Calculated properties

MACE-MPA-0 (machine-learned potential) run on ordered Ge0.5Si0.5O2 (space group P21212, No. 18), (010) facet, 4.7 Å film finished: surface energy per unit area = 0.59 J m-2
GGA-PBE run on AlAsGaSb (space group R3m, No. 160), (11-20) facet, 4.1 Å film (remark: doubtful: it includes the strain energy of another functional's geometry) finished: surface energy per unit area = 0.42 J m-2
PET-MAD-S 1.6 (machine-learned potential) run on IrPtSi2 (space group P21/m, No. 11), (010) facet, 8.9 Å film finished: surface energy per unit area = 1.93 J m-2
MACE-MPA-0 (machine-learned potential) run on FeCoPd2 (space group Pmmm), (110) surface, 6.6 Å film finished: surface energy per unit area = 1.60 J m-2